* ZnGeTe5 in I-4: r2SCAN+rVV10 low-frequency dielectric constant 23.1
* Cs₂KSc₃Zr₂S₁₀ in #8: r2SCAN+rVV10 low-frequency dielectric constant 15.6